First-principles data

compound  system  method  remark  result
oxygen vacancy, low-density amorphous InGaZnO₄, 5.24 g/cc  model 8 (168 atoms/cell), Fermi level at E_C, reservoir ½O₂  r2SCAN  a learned potential made the glass; not checked against measurements  lowest defect formation energy over all sites, charge state +2 2.25 eV
interstitial H in amorphous In-Ga oxide (In:Ga = 3:1)  180-atom sample no. 5, Fermi level at the conduction band minimum, against ½H2  HSE06 (relaxed in HSE06)  a learned potential made the glass; not checked against measurements  lowest defect formation energy over all sites, charge state +1 -1.42 eV; formation energy at the most stable site in charge state -1 (hydride only at charge -1) 1.04 eV; defect formation energy at the lowest-energy site (q = -1, OH beside two trapped electrons) 0.16 eV
oxygen vacancy in 10:1:1 amorphous In-Ga-Zn oxide (In:Ga:Zn cation ratio)  model 2 (177 atoms/cell), Fermi level at E_C, reservoir ½O₂  HSE06  a learned potential made the glass; not checked against measurements  lowest defect formation energy over all sites, charge state +2 1.13 eV; lowest defect formation energy over all sites, charge state 0 2.46 eV
an O vacancy in amorphous In-Ga-Zn oxide (In:Ga:Zn = 2:3:1)  174-atom sample no. 5, Fermi level at the conduction band minimum, against ½O2  DD-PBE0  a learned potential made the glass; not checked against measurements  lowest defect formation energy over all sites, charge state +2 2.95 eV; lowest defect formation energy over all sites, charge state 0 2.78 eV
oxygen vacancy (V_O) in amorphous indium gallium oxide with In:Ga = 1:1  model 8 (180 atoms/cell), Fermi level at E_C, reservoir ½O₂  HSE06  a learned potential made the glass; not checked against measurements; corrected for the glass's own relaxation  lowest defect formation energy over all sites, charge state +2 1.92 eV
an O vacancy in amorphous In-Ga oxide (In:Ga = 1:5)  180-atom sample no. 3, Fermi level at the conduction band minimum, against ½O2  HSE06  a learned potential made the glass; not checked against measurements  lowest defect formation energy over all sites, charge state +2 2.61 eV; lowest defect formation energy over all sites, charge state 0 2.76 eV
oxygen vacancy in 2:1:3 amorphous In-Ga-Zn oxide (In:Ga:Zn cation ratio)  model 6 (162 atoms/cell), Fermi level at E_C, reservoir ½O₂  HSE06  a learned potential made the glass; not checked against measurements  lowest defect formation energy over all sites, charge state +2 1.65 eV; lowest defect formation energy over all sites, charge state 0 2.52 eV
oxygen vacancy (V_O) in amorphous indium gallium oxide with In:Ga = 2:1  sample mean, E_F at the conduction-band edge, referenced to ½O₂  HSE06  a learned potential made the glass; not checked against measurements  lowest defect formation energy over all sites, charge state +2 1.31 eV; lowest defect formation energy over all sites, charge state 0 2.34 eV